First-principles data

monoclinic lutetium sesquitelluride (P2_1/m, #11) by SevenNet-0 (machine-learned potential) -> cell volume per atom 34 Å^3/atom
orthorhombic TaSi (Pnma, #62) by DFT-PBEsol -> DOS within ~0.2 eV of EF 0.526 states/eV per atom
ZrTi2CuCd2 (I4/mmm) by DFT-PBEsol -> net spin moment 0.1 Bohr magnetons per atom
tetragonal calcium wolframate (I4_1/a, #88) by AM05 -> one-third of the trace of the high-frequency dielectric tensor 3.830, isotropically averaged refractive index n(λ → ∞) 1.957, double refraction (ne − no) 0.017; vs experimental value: electronic permittivity 3.65 (scheelite, in the basal plane), refractive index 1.918 (scheelite, at 589 nm), size of the birefringence 0.016 (scheelite, at 589 nm, natural)
tetragonal InCdRh2 (P4/mmm, #123) by DFT-r2SCAN -> DOS within ~0.2 eV of EF 0.345 states/eV per atom, average Fermi velocity 5.872 10⁵ m/s
tetragonal CuNi2Ta (I-4m2, #119), constrained to the ZrNi2Cu lattice by HSE12s -> computed band-gap energy 0.0 eV
L10 CuAu (P4/mmm, #123), +2% [110] uniaxial strain, lateral dimensions fixed by TPSS -> DOS within ~0.2 eV of EF 0.305 states/eV per atom, average Fermi velocity 9.528 10⁵ m/s, strain energy Es 2.217 meV per atom, uniaxial tensile stress (negative in compression) 3.922 GPa
rhombohedral BiAlScLiO6 (R3, #146), ε_[1-100] = +3%, uniaxial by PET-OMat-S (machine-learned potential) -> cell volume per atom 12 Å^3/atom